When a neutral H interstitial in Ba2MgO6Se in Fm-3m, cubic (supercell size: 40 atoms) is calculated with PBE0 (remark: doubtful: a hybrid seldom loses a moment, so this one has probably kept a false state from its start), the theoretical widest gap near the Fermi level is 1.431 eV, the theoretical gap between filled and empty levels is 0.000 eV, the net spin moment of the cell is 0.000 μB and the largest spin moment on one atom is 0.000 μB.
We ran PET-OMat-S (machine-learned potential) on neutral antisite W on the Nb sublattice in Nb2S8TaW in Imm2, orthorhombic (24-site supercell, all Δμ = 0 relative to the elemental phases) (remark: doubtful: it includes the strain energy of another functional's geometry) and found that its formation energy is 0.45 eV.
We ran DFT-r2SCAN on MgCuS2 in P3m1 and found that its density of states within about 0.2 eV of the Fermi level is 0.630 states/eV per atom and its mean Fermi velocity is 2.947 10⁵ m/s.
We ran DFT-PBEsol on the (100) surface of AuPb3 in I-42m (9.0 Å film) and found that its mean distance to the nearest neighbour is 2.938 Å, its distance between the film's outermost nuclei is 7.604 Å and its shortest distance between two atoms is 2.861 Å.
When neutral antisite S on the Te sublattice (site 4 of 4) in a sheet of Ga6SSeTe4 (supercell size: 60 atoms) is calculated with DFT-HSE06, the theoretical widest gap near the Fermi level is 2.287 eV and the theoretical gap between filled and empty levels is 2.287 eV.
We ran DFT-HSE06 on the (100) face of AlGaSb2 in Pmn2_1, orthorhombic (13.0 Å thick film) and found that its theoretical smallest direct gap is 1.711 eV.
We ran DFT-PBEsol on a substitutional Fe impurity at the Mn site in CrMnPd6 in P4/mmm, tetragonal (substituted fraction x = 1/4) and found that its substitution energy is 0.32 eV.
When the (100) face of Fe2NiPd in I4/mmm, tetragonal (5.4 Å thick film) is calculated with HSEsol, the theoretical band gap is 0.00 eV.
We ran SevenNet-l3i5 (machine-learned potential) on a neutral F interstitial in InCdGaF6 in P312 (27-atom cell, from the pure elements) (remark: doubtful) and found that its formation energy is -2.68 eV.
When Cu substituting for Pt in Cs2PtCl4 in P4/mmm (1 in 4) is calculated with DFT-PBEsol, the substitution energy is -0.05 eV.
We ran PBE0-1/3 on cesium tribromide in R-3m, rhombohedral and found that its theoretical widest gap near the Fermi level is 4.764 eV and its theoretical gap between filled and empty levels is 4.764 eV.
When the (010) face of AlNbRu3Ti in Amm2, orthorhombic (8.6 Å thick film) is calculated with DFT-PBEsol, the theoretical band gap is 0.00 eV.
When ZrP2O6F2 in P-3m1 is calculated with rev-vdW-DF2 (remark: doubtful), the mean electron effective mass is 1.07 m_e.
When a substitutional As impurity at the Ge site in GaGeMn in P4/nmm, tetragonal (substituted fraction x = 1/8) is calculated with DFT-PBEsol, the density of states within about 0.4 eV of the Fermi level is 0.607 states/eV per atom, the spin polarisation near the Fermi level is -45.94 %, the net spin moment of the cell is 12.01 μB and the largest spin moment on one atom is 1.701 μB.
When a substitutional P impurity at the S site (site 4 of 4) in weissbergite (thallium antimony sulfide) in P-1, triclinic (substituted fraction x = 1/16) is calculated with DFT-PBEsol, the substitution energy is 1.74 eV.
We ran DFT-PBEsol on In3Mg2Pd2 in C2/m, monoclinic and found that its elastic Debye temperature is 256.1 K.